Computed values

According to HSE12s, BaCoSiO6 [No. 149] (remark: not the ground state; doubtful: the run may have ended in a false, metastable or unconverged electronic or spin state) has a maximum site-projected spin moment of 1.928 Bohr magnetons. According to DFT-PBEsol, Mg2Zn3Al [No. 166] (+1.6% biaxial strain parallel to (0001)) (remark: doubtful: the k-mesh, or the interpolation on it, may be too coarse; without LO-TO splitting) has a highest Γ-point phonon frequency of 352 1/cm. At the DFT-PBEsol level, ScAlGa [No. 139] shows a bulk elastic modulus of 88 GPa. According to DFT-r2SCAN, D022 TaNi3 [No. 139] has a minimum optical phonon frequency ω_min at the Γ point (imaginary modes negative) of 164.6 1/cm. According to DFT-PBEsol, AgGaSiSe4 [No. 82] has a calculated minimum direct band gap of 1.659 eV. At the DFT-PBEsol level, CaNiSn3 [I4mm] shows an average DOS within approximately ±0.2 eV of the Fermi level of 0.325 states/eV per atom, a shear modulus (VRH average) of 16.28 GPa, a Young's modulus (Voigt–Reuss–Hill average) of 45.22 GPa, a C11 of 91.36 GPa, a C12 of 55.42 GPa and a C13 of 54.94 GPa. According to SevenNet-0 (machine-learned potential), InGa5P5Sb [P3m1] (+1.2% biaxial strain in the (0001) plane) has a V/N of 23 A^3/atom. According to DFT-PBEsol, RbMgTlF4 [I4mm] (remark: without LO-TO splitting) has a highest Γ-point phonon frequency of 430 1/cm.